Compound, Symmetry, Theory, Result
apatite-type barium bromophosphate, -, DFT-r2SCAN, rms thermal displacement of Br atoms parallel to c at 298 K 0.107 Å; 298 K rms displacement ⟨u_⊥c²⟩^(1/2) of bromine atoms 0.104 Å
SnZnTeO6, "P321, trigonal", DFT-r2SCAN, rms thermal displacement of O atoms parallel to c at 298 K 0.080 Å; 298 K rms displacement ⟨u_⊥c²⟩^(1/2) of oxygen atoms 0.075 Å
MnKCs2F6, "I4/mmm, tetragonal", r2SCAN+U, rms thermal displacement of F atoms parallel to c at 298 K 0.146 Å; 298 K rms displacement ⟨u_⊥c²⟩^(1/2) of fluorine atoms 0.152 Å
Tm2Ni2Al, Immm, DFT-r2SCAN, √⟨u_a²⟩ of Tm at 298 K 0.090 Å; root-mean-square displacement of thulium atoms along b at 298 K 0.080 Å; rms thermal displacement of Tm atoms parallel to c at 298 K 0.085 Å; √⟨u_a²⟩ of Ni at 298 K 0.083 Å; root-mean-square displacement of nickel atoms along b at 298 K 0.092 Å; rms thermal displacement of Ni atoms parallel to c at 298 K 0.098 Å
AgSc(CO3)2, C2/c, DFT-r2SCAN, √⟨u_a²⟩ of C at 298 K 0.088 Å; root-mean-square displacement of carbon atoms along b at 298 K 0.096 Å; rms thermal displacement of C atoms parallel to c at 298 K 0.089 Å; √⟨u_a²⟩ of O at 298 K 0.114 Å; root-mean-square displacement of oxygen atoms along b at 298 K 0.137 Å; rms thermal displacement of O atoms parallel to c at 298 K 0.111 Å
BaNiSe2O8, "R-3, rhombohedral", r2SCAN+U, rms thermal displacement of Ba atoms parallel to c at 298 K 0.120 Å; 298 K rms displacement ⟨u_⊥c²⟩^(1/2) of barium atoms 0.097 Å; rms thermal displacement of Ni atoms parallel to c at 298 K 0.089 Å; 298 K rms displacement ⟨u_⊥c²⟩^(1/2) of nickel atoms 0.077 Å; rms thermal displacement of Se atoms parallel to c at 298 K 0.087 Å; 298 K rms displacement ⟨u_⊥c²⟩^(1/2) of selenium atoms 0.074 Å
LiNa3P2O7, "C222_1, orthorhombic", DFT-r2SCAN, √⟨u_a²⟩ of P at 298 K 0.088 Å; root-mean-square displacement of phosphorus atoms along b at 298 K 0.089 Å; rms thermal displacement of P atoms parallel to c at 298 K 0.083 Å; √⟨u_a²⟩ of O at 298 K 0.118 Å; root-mean-square displacement of oxygen atoms along b at 298 K 0.121 Å; rms thermal displacement of O atoms parallel to c at 298 K 0.115 Å
InMn2AgTe4, "I-42m, tetragonal", r2SCAN+rVV10, rms thermal displacement of Te atoms parallel to c at 298 K 0.136 Å; 298 K rms displacement ⟨u_⊥c²⟩^(1/2) of tellurium atoms 0.135 Å
Er2(C2O4)(HPO3)2·4H2O, "P-1, triclinic", DFT-r2SCAN, √⟨u_a²⟩ of Er at 298 K 0.074 Å; root-mean-square displacement of erbium atoms along b at 298 K 0.074 Å; rms thermal displacement of Er atoms parallel to c at 298 K 0.091 Å; √⟨u_a²⟩ of H at 298 K 0.196 Å; root-mean-square displacement of hydrogen atoms along b at 298 K 0.203 Å; rms thermal displacement of H atoms parallel to c at 298 K 0.166 Å
CuY2P2O, "C2/m, monoclinic", DFT-r2SCAN, √⟨u_a²⟩ of Y at 298 K 0.074 Å; root-mean-square displacement of yttrium atoms along b at 298 K 0.070 Å; rms thermal displacement of Y atoms parallel to c at 298 K 0.081 Å; √⟨u_a²⟩ of Cu at 298 K 0.084 Å; root-mean-square displacement of copper atoms along b at 298 K 0.102 Å; rms thermal displacement of Cu atoms parallel to c at 298 K 0.091 Å
GaCu2BS4, "I-4, tetragonal", DFT-r2SCAN, rms thermal displacement of Cu atoms parallel to c at 298 K 0.108 Å; 298 K rms displacement ⟨u_⊥c²⟩^(1/2) of copper atoms 0.106 Å; rms thermal displacement of Ga atoms parallel to c at 298 K 0.081 Å; 298 K rms displacement ⟨u_⊥c²⟩^(1/2) of gallium atoms 0.084 Å; rms thermal displacement of B atoms parallel to c at 298 K 0.081 Å; 298 K rms displacement ⟨u_⊥c²⟩^(1/2) of boron atoms 0.081 Å
Ag2La2O2TeSe, "P4mm, tetragonal", DFT-r2SCAN, rms thermal displacement of Te atoms parallel to c at 298 K 0.097 Å; 298 K rms displacement ⟨u_⊥c²⟩^(1/2) of tellurium atoms 0.099 Å; rms thermal displacement of Se atoms parallel to c at 298 K 0.097 Å; 298 K rms displacement ⟨u_⊥c²⟩^(1/2) of selenium atoms 0.102 Å
IrPdSrO6, "P-31c, trigonal", DFT-r2SCAN, rms thermal displacement of O atoms parallel to c at 298 K 0.106 Å; 298 K rms displacement ⟨u_⊥c²⟩^(1/2) of oxygen atoms 0.089 Å
hexagonal GOS, "P-3m1, trigonal", DFT-r2SCAN, rms thermal displacement of Gd atoms parallel to c at 298 K 0.065 Å; 298 K rms displacement ⟨u_⊥c²⟩^(1/2) of gadolinium atoms 0.062 Å; rms thermal displacement of O atoms parallel to c at 298 K 0.075 Å; 298 K rms displacement ⟨u_⊥c²⟩^(1/2) of oxygen atoms 0.075 Å; rms thermal displacement of S atoms parallel to c at 298 K 0.071 Å; 298 K rms displacement ⟨u_⊥c²⟩^(1/2) of sulfur atoms 0.076 Å
BaOCNI, "Pnma, orthorhombic", DFT-r2SCAN, √⟨u_a²⟩ of I at 298 K 0.133 Å; root-mean-square displacement of iodine atoms along b at 298 K 0.131 Å; rms thermal displacement of I atoms parallel to c at 298 K 0.131 Å
TiFe2Ba3O9, "P6_3mc, hexagonal", r2SCAN+U, rms thermal displacement of O atoms parallel to c at 298 K 0.081 Å; 298 K rms displacement ⟨u_⊥c²⟩^(1/2) of oxygen atoms 0.081 Å
TiIn2CaO6, "R3, rhombohedral", DFT-r2SCAN, rms thermal displacement of Ca atoms parallel to c at 298 K 0.085 Å; 298 K rms displacement ⟨u_⊥c²⟩^(1/2) of calcium atoms 0.076 Å; rms thermal displacement of In atoms parallel to c at 298 K 0.073 Å; 298 K rms displacement ⟨u_⊥c²⟩^(1/2) of indium atoms 0.067 Å; rms thermal displacement of Ti atoms parallel to c at 298 K 0.070 Å; 298 K rms displacement ⟨u_⊥c²⟩^(1/2) of titanium atoms 0.067 Å
Cu2InGaS4, I-4, DFT-r2SCAN, rms thermal displacement of S atoms parallel to c at 298 K 0.094 Å; 298 K rms displacement ⟨u_⊥c²⟩^(1/2) of sulfur atoms 0.093 Å
GdLi3Sb2, "P-3m1, trigonal", DFT-r2SCAN, rms thermal displacement of Li atoms parallel to c at 298 K 0.153 Å; 298 K rms displacement ⟨u_⊥c²⟩^(1/2) of lithium atoms 0.137 Å; rms thermal displacement of Gd atoms parallel to c at 298 K 0.087 Å; 298 K rms displacement ⟨u_⊥c²⟩^(1/2) of gadolinium atoms 0.092 Å; rms thermal displacement of Sb atoms parallel to c at 298 K 0.094 Å; 298 K rms displacement ⟨u_⊥c²⟩^(1/2) of antimony atoms 0.088 Å
gadolinium oxyfluoride, "R-3m, rhombohedral", DFT-r2SCAN, rms thermal displacement of Gd atoms parallel to c at 298 K 0.065 Å; 298 K rms displacement ⟨u_⊥c²⟩^(1/2) of gadolinium atoms 0.064 Å; rms thermal displacement of O atoms parallel to c at 298 K 0.077 Å; 298 K rms displacement ⟨u_⊥c²⟩^(1/2) of oxygen atoms 0.075 Å; rms thermal displacement of F atoms parallel to c at 298 K 0.087 Å; 298 K rms displacement ⟨u_⊥c²⟩^(1/2) of fluorine atoms 0.091 Å
hexagonal InFeO3, -, r2SCAN+U, rms thermal displacement of Fe atoms parallel to c at 298 K 0.064 Å; 298 K rms displacement ⟨u_⊥c²⟩^(1/2) of iron atoms 0.064 Å; rms thermal displacement of In atoms parallel to c at 298 K 0.081 Å; 298 K rms displacement ⟨u_⊥c²⟩^(1/2) of indium atoms 0.059 Å; rms thermal displacement of O atoms parallel to c at 298 K 0.075 Å; 298 K rms displacement ⟨u_⊥c²⟩^(1/2) of oxygen atoms 0.074 Å
CuTmSi, "P6_3/mmc, hexagonal", DFT-r2SCAN, rms thermal displacement of Tm atoms parallel to c at 298 K 0.075 Å; 298 K rms displacement ⟨u_⊥c²⟩^(1/2) of thulium atoms 0.079 Å; rms thermal displacement of Cu atoms parallel to c at 298 K 0.128 Å; 298 K rms displacement ⟨u_⊥c²⟩^(1/2) of copper atoms 0.072 Å; rms thermal displacement of Si atoms parallel to c at 298 K 0.098 Å; 298 K rms displacement ⟨u_⊥c²⟩^(1/2) of silicon atoms 0.068 Å
Cr2SrO4, "Pmmn, orthorhombic", r2SCAN+U, √⟨u_a²⟩ of Sr at 298 K 0.087 Å; root-mean-square displacement of strontium atoms along b at 298 K 0.063 Å; rms thermal displacement of Sr atoms parallel to c at 298 K 0.081 Å; √⟨u_a²⟩ of Cr at 298 K 0.057 Å; root-mean-square displacement of chromium atoms along b at 298 K 0.062 Å; rms thermal displacement of Cr atoms parallel to c at 298 K 0.054 Å
ZrBaNaF7, "Pnma, orthorhombic", DFT-r2SCAN, √⟨u_a²⟩ of Zr at 298 K 0.089 Å; root-mean-square displacement of zirconium atoms along b at 298 K 0.078 Å; rms thermal displacement of Zr atoms parallel to c at 298 K 0.088 Å; √⟨u_a²⟩ of F at 298 K 0.113 Å; root-mean-square displacement of fluorine atoms along b at 298 K 0.115 Å; rms thermal displacement of F atoms parallel to c at 298 K 0.123 Å
AlCa2GeP, "P2_1/m, monoclinic", DFT-r2SCAN, √⟨u_a²⟩ of Ca at 298 K 0.140 Å; root-mean-square displacement of calcium atoms along b at 298 K 0.105 Å; rms thermal displacement of Ca atoms parallel to c at 298 K 0.105 Å; √⟨u_a²⟩ of Al at 298 K 0.100 Å; root-mean-square displacement of aluminum atoms along b at 298 K 0.100 Å; rms thermal displacement of Al atoms parallel to c at 298 K 0.105 Å
scandium thiophosphate, "P-1, triclinic", r2SCAN+rVV10, √⟨u_a²⟩ of S at 298 K 0.107 Å; root-mean-square displacement of sulfur atoms along b at 298 K 0.120 Å; rms thermal displacement of S atoms parallel to c at 298 K 0.131 Å
Zn2MnTa2O8, C2/c, r2SCAN+U, √⟨u_a²⟩ of Zn at 298 K 0.107 Å; root-mean-square displacement of zinc atoms along b at 298 K 0.073 Å; rms thermal displacement of Zn atoms parallel to c at 298 K 0.079 Å; √⟨u_a²⟩ of Mn at 298 K 0.082 Å; root-mean-square displacement of manganese atoms along b at 298 K 0.083 Å; rms thermal displacement of Mn atoms parallel to c at 298 K 0.078 Å